First-principles data

* Ru4Ge3C [R3, #146], +1% uniaxial deformation along [0001]: DFT-PBE elastic strain energy 1.167 meV/atom, applied uniaxial stress (σ > 0 for tension) 2.741 GPa
* Mo3Nb2Cr3N8 [Pm]: MACE-MPA-0 (machine-learned potential) (remark: not the ground state; doubtful: it relaxed to a cell whose proportions differ from the given one's by over 8%) isotropic shear modulus μ (Hill approximation) 83.23 GPa, isotropic Young's modulus in the Voigt–Reuss–Hill (VRH) scheme 224.4 GPa, Hill-averaged Poisson ratio 0.348, longitudinal sound speed in the polycrystalline material 6.782 km/s, polycrystalline transverse sound velocity 3.274 km/s, elastic Debye temperature θ_D 510.0 K
* Mn2CrCo [Pmm2, #25]: DFT (LDA) density of states within about 0.2 eV of the Fermi energy 1.223 states/eV per atom, average v_F 2.681 10⁵ m/s
* Ta2O5 [Pbam, #55]: DFT (LDA) (remark: doubtful) directional harmonic mean hole mass ⟨1/m_h*⟩⁻¹ 4.375 m0
* W2Se3Te, sheet, +1% in-plane biaxial strain: DFT-HSE06 (remark: doubtful) VBM depth below vacuum 5.6 eV
* Fe3Co5 [Pmm2]: TPSS total magnetic moment per atom 2.0 μB per atom
* ScAlN2 [Imma]: SevenNet-0 (machine-learned potential) volume per atom 10 Å3/atom
* NaAsTe2 [P4/mbm, #127]: PET-MAD-S 1.6 (machine-learned potential) elastic constant C11 20.13 GPa, elastic constant C12 15.15 GPa, elastic constant C13 9.69 GPa, elastic constant C33 56.48 GPa, elastic constant C44 -9.85 GPa